Computed values

formula  space group  case  method  remark  result
HfTaNb  P3m1  -  DFT (PBEsol)  -  density of states N(E) averaged over approximately EF ± 0.2 eV 1.279 states/eV per atom; mean Fermi velocity ⟨vF⟩ 3.095 10⁵ m/s; VRH shear modulus G 48.68 GPa; E_VRH 132.6 GPa; single-crystal elastic constant C11 224.2 GPa; single-crystal elastic constant C12 151.7 GPa
orthorhombic Pt5Zn3  Cmmm  uniaxial [001] strain of -1%  TM  -  density of states N(E) averaged over approximately EF ± 0.2 eV 0.550 states/eV per atom
orthorhombic Zr2Ag2Ga3Sn  Fmmm  -  DFT-LDA  -  density of states N(E) averaged over approximately EF ± 0.2 eV 0.387 states/eV per atom
rhombohedral Ba2PtNi3  R-3m  uniaxial [0001] strain of +2%  HSE06 hybrid DFT  -  density of states N(E) averaged over approximately EF ± 0.2 eV 0.125 states/eV per atom; energy relative to the unstrained structure 1.873 meV/atom; longitudinal stress in uniaxial tension (+) or compression (−) 1.567 GPa
Ba2Zn7Sn  P-4m2  -  HSE06 hybrid DFT  -  density of states N(E) averaged over approximately EF ± 0.2 eV 0.504 states/eV per atom
tetragonal MgHfPtZn  P4_2/mmc  +1.2% (001) biaxial strain  HSEsol+SOC  -  density of states N(E) averaged over approximately EF ± 0.2 eV 0.305 states/eV per atom; energy relative to the unstrained structure 3.091 meV/atom; half-trace of the in-plane stress tensor (compression negative) 2.665 GPa
orthorhombic Ru3Ni5  Cmmm  -  DFT (PBEsol)  -  density of states N(E) averaged over approximately EF ± 0.2 eV 1.585 states/eV per atom
monoclinic TaSn2Se6  C2/m  -  rVV10  -  density of states N(E) averaged over approximately EF ± 0.2 eV 0.269 states/eV per atom
tetragonal NbAg4  I4/m  -  DFT-LDA  -  density of states N(E) averaged over approximately EF ± 0.2 eV 1.008 states/eV per atom
orthorhombic SrCuSe2  Cmcm  +2.4% (001) biaxial strain  AM05  -  density of states N(E) averaged over approximately EF ± 0.2 eV 0.147 states/eV per atom
monoclinic Ru4Rh3Co  Pm  under biaxial strain of +1.6% in the (001) plane, other dimensions fixed  r2SCAN meta-GGA  -  density of states N(E) averaged over approximately EF ± 0.2 eV 1.013 states/eV per atom; spin polarization around the Fermi energy 6.24 %; largest atomic spin magnetic moment 2.035 μB
B20 nickel monosilicide  P2_13  [001]–[110] shear strain: +4.5%  r2SCAN meta-GGA  -  density of states N(E) averaged over approximately EF ± 0.2 eV 0.309 states/eV per atom; energy relative to the unstrained structure 5.324 meV/atom; tangential stress 3.162 GPa
gamma′-TiCo3  -  -  DFT-LDA  -  density of states N(E) averaged over approximately EF ± 0.2 eV 1.427 states/eV per atom; mean Fermi velocity ⟨vF⟩ 2.371 10⁵ m/s; largest atomic spin magnetic moment 0.002 μB
trigonal Pt2Al3  P-3m1  uniaxial [11-20] strain of +2%, laterally clamped  DFT (PBEsol)  -  density of states N(E) averaged over approximately EF ± 0.2 eV 0.178 states/eV per atom; energy relative to the unstrained structure 4.607 meV/atom; longitudinal stress in uniaxial tension (+) or compression (−) 5.027 GPa
NiAgCu6  P2/m  at 7.5 GPa  DFT-LDA  -  density of states N(E) averaged over approximately EF ± 0.2 eV 0.349 states/eV per atom
tetragonal Ca2LaInSi  I4mm  -0.5% (001) biaxial strain  v2-sregTM  -  density of states N(E) averaged over approximately EF ± 0.2 eV 0.994 states/eV per atom
hexagonal MoCo7  P-6m2  -  MS-B86bl  doubtful  density of states N(E) averaged over approximately EF ± 0.2 eV 0.800 states/eV per atom; spin polarization around the Fermi energy -43.75 %; largest atomic spin magnetic moment 1.883 μB
monoclinic Ta2Au  C2/m  -  HSE06 hybrid DFT  -  density of states N(E) averaged over approximately EF ± 0.2 eV 0.589 states/eV per atom
rhombohedral Mo2VCr2N5  R3m  -  DFT (PBEsol)  doubtful: the average over energy may be far from the value at the Fermi level itself, and can even change the other way  density of states N(E) averaged over approximately EF ± 0.2 eV 0.545 states/eV per atom
tetragonal ZrNbV2Ge2  P4mm  -  DFT (PBEsol)  -  density of states N(E) averaged over approximately EF ± 0.2 eV 0.453 states/eV per atom
ScMnPd6  P4/mmm  -  HSE06 hybrid DFT  -  density of states N(E) averaged over approximately EF ± 0.2 eV 0.500 states/eV per atom; spin polarization around the Fermi energy -29.82 %; largest atomic spin magnetic moment 4.420 μB
tetragonal WMn2Ge  P4/mmm  -  WC  -  density of states N(E) averaged over approximately EF ± 0.2 eV 0.451 states/eV per atom; mean Fermi velocity ⟨vF⟩ 3.442 10⁵ m/s
cubic AuSnSb  F-43m  -  MS2  doubtful  density of states N(E) averaged over approximately EF ± 0.2 eV 0.332 states/eV per atom
tetragonal La3SnN2  I4/mmm  -  DFT (PBEsol)  -  density of states N(E) averaged over approximately EF ± 0.2 eV 0.585 states/eV per atom